DFT results

As measured, CsH (Fm-3m) has a band gap of 4.4 eV (at zero pressure). According to vdW-DF-C09, the (110) facet of CsCl-type caesium hydride (13.1 Å thin film) (remark: doubtful) has a theoretical smallest direct gap of 2.704 eV.